InGaZnO₄ (amorphous, low density, 4.75 g/cm³), O atom (bonded to 2 In and 1 Ga; 3.75 Å from the defect) at interstitial H (charge +1; as a hydroxyl; nearest metals In at 2.5 Å, In at 2.5 Å, Zn at 2.6 Å, In at 2.7 Å and In at 2.7 Å) | r2SCAN meta-GGA (remark: not checked against measurements; a learned potential made the glass; without the cell's charged background, about 0.2 eV higher per unit of positive charge; with the core hole its sign may differ) | initial-state chemical shift of the O 1s binding energy from its mean in the defect-free film -0.04 eV | O 1s binding energy shift without final-state effects, relative to the same atom in the absence of the defect 0.30 eV